compound, symmetry, system, method, remark, result
CNSe₂Y₄, #10, "S-on-N substitution, 1 in 4", HSE06, -, density of states within about 0.4 eV of the Fermi level 0.239 states/eV per atom
Cu₂In₅Sr, #12, "(001) face, 12.1 Å film", HSE06, doubtful: it includes the strain energy of another functional's geometry, surface energy 0.68 J/m²
ordered Ca₂AgIn₀.₅Ga₀.₅, #166, "Zn-on-Ga substitution, 1 in 4", r2SCAN+SOC, -, density of states within about 0.4 eV of the Fermi level 0.591 states/eV per atom
CsKSnZn, #40, "neutral vacancy on the Sn sublattice, 32-atom cell", PBEsol, -, calculated widest gap near the Fermi level 0.379 eV; calculated gap between filled and empty levels 0.102 eV
OSc₂Sn₂Ti₂, #139, -, PBEsol, -, formation energy -1.26 eV per atom
Al₂La₄O, #139, -, HSE06, -, density of states within about 0.4 eV of the Fermi level 0.615 states/eV per atom
Zr3O2, R-3c, "(10-11) surface, 9.2 Å film", r2SCAN, -, surface energy 1.77 J/m²
RhTa₂Zr₂, #139, "(110) face, 4.7 Å film", PBEsol, -, surface energy 2.12 J/m²